First-principles data

C54 TiSi2 (113) twin boundary with interstitial carbon, 1.4 solute atoms per nm², axes named a < b < c by PBEsol (remark: not checked against measurements) -> E_seg at the most stable site vs. the same site type in bulk TiSi2 (negative if bound) -1.82 eV